| Crystal | Symmetry | Functional | Remark | Density of states within about 0.2 eV of the Fermi level [states/eV per atom] | Mean Fermi velocity [10⁵ m/s] | Spin polarisation near the Fermi level [%] |
|---|---|---|---|---|---|---|
| Ag2CoSn | Fm-3m | LDA | doubtful | 1.035 | 3.115 | -56.42 |